Computed values

Within r²SCAN+rVV10, selenium on the nitrogen site in δ-tungsten mononitride in P6̄m2, no. 187 (substituted fraction x = 1/18) is found to have a D(E) averaged from about 0.4 eV below to about 0.4 eV above E_F of 0.478 states/eV per atom.

Within r2SCAN meta-GGA, MgZn3S2Se2 in Pmm2 is found to have a cell volume per atom of 21.9 Å³/atom.

Al₂Ir₂La (100) in P4/nmm, no. 129 (12.8 Å slab) was studied in GGA-PBEsol, where its vacuum work function equals 3.98 eV.

A neutral Cr-on-Cu antisite (next to 12 Cu) in CrCu7 in Fm-3m (32-atom cell, Cu-rich) was studied in optPBE-vdW, where its formation energy E_f equals -0.07 eV.

Within HSE06 hybrid DFT, selenium on the sulfur site in AgS₄Zr₂ in Fd3̄m, no. 227 (substituted fraction x = 1/32) is found to have a substitutional energy of 0.38 eV.

A neutral O vacancy (site 1 of 4) in NbWTi2O8 in Cmm2 (24-atom cell) was studied in HSE06 hybrid DFT, where its D(E) averaged from about 0.4 eV below to about 0.4 eV above E_F equals 0.089 states/eV per atom.

Within DD-RSH-CAM, Ba3SeO6 in R-3 is found to have a calculated largest spacing between adjacent energy levels near the Fermi level of 6.170 eV and a calculated gap between the highest occupied and lowest unoccupied levels of 6.170 eV.

Within r²SCAN+rVV10, the (100) surface of ZrTi3N4 in I4/mmm (8.6 Å film) is found to have a vacuum work function of 2.44 eV.

As₃Pd₄Sr₂ in C2, no. 5 was studied in HSE06 hybrid DFT, where its D(E) averaged from about 0.4 eV below to about 0.4 eV above E_F equals 0.293 states/eV per atom.

Within r2SCAN meta-GGA, the (110) surface of Y6AsN2S2 in C2/m (10.6 Å film) is found to have a D(E) averaged from about 0.2 eV below to about 0.2 eV above E_F of 0.432 states/eV per atom.

Zr substituting for W in 2H-WS2 in P63/mmc (1 in 8) was studied in rVV10, where its substitutional energy equals -0.71 eV.

Within HSE06 hybrid DFT, Co₃Si (001) in Cmcm, no. 63 (10.9 Å slab) (remark: doubtful: the cells may be in different spin or electronic states, so their differences needn't come from the stated change) is found to have a magnetic moment per atom of 1.22 μB per atom.

cubic perovskite BaNbO₃ in Pm3̄m, no. 221 was studied in SCAN, where its D(E) averaged from about 0.4 eV below to about 0.4 eV above E_F equals 0.258 states/eV per atom.

The (11-20) surface of O3-NaTiS2 in R-3m (10.4 Å film) was studied in r2SCAN meta-GGA, where its vacuum work function equals 3.68 eV.

Sb₄Ta₅ (001) in I4/m, no. 87 (3.5 Å slab) was studied in r2SCAN meta-GGA, where its surface energy γ equals 1.56 J/m^2.

Sulfur on the fluorine site in Cl₂FRb in Cm, no. 8 (substituted fraction x = 1/9) was studied in r2SCAN meta-GGA, where its substitutional energy equals 3.25 eV.

AsLaORh (100) in P4/nmm, no. 129 (6.1 Å slab) was studied in r2SCAN meta-GGA, where its mean nearest-neighbor separation equals 2.333 Å, its slab thickness between the outermost nuclei equals 4.250 Å and its smallest interatomic separation equals 2.275 Å.

Within AM05, CrH₆K₂Na (110) in Fm3̄m, no. 225 (11.4 Å slab) is found to have a VBM depth below vacuum of 3.89 eV.

Cd2SnSiAs4 in I-42m was studied in r²SCAN+D3(BJ)-ATM, where its D(E) averaged from about 0.4 eV below to about 0.4 eV above E_F equals 0.114 states/eV per atom.

Mg4ZnSTe2Se2 in P1 was studied in GGA-PBEsol, where its electron effective mass m* equals 0.17 m0.

A neutral indium-site vacancy (site 4 of 5) in Al₃As₈In₅ in Cm, no. 8 (simulation box of 32 atoms) was studied in DFT-LDA, where its calculated largest spacing between adjacent energy levels near the Fermi level equals 0.258 eV and its calculated gap between the highest occupied and lowest unoccupied levels equals 0.000 eV.

Within PET-OMat-S (machine-learned potential), CoNiCu3 in I4mm is found to have a lowest q = 0 optical phonon frequency ν_opt (minus sign if imaginary) of 107.2 cm-1.

Within r2SCAN meta-GGA, Ge₅PbSe₅SnTe₂ in Imm2, no. 44 is found to have a ΔH_f of -0.19 eV/atom.

Within HSE06 hybrid DFT, the (101) surface of Ca4PtAu in P4/mmm (8.1 Å film) is found to have a D(E) averaged from about 0.2 eV below to about 0.2 eV above E_F of 0.411 states/eV per atom.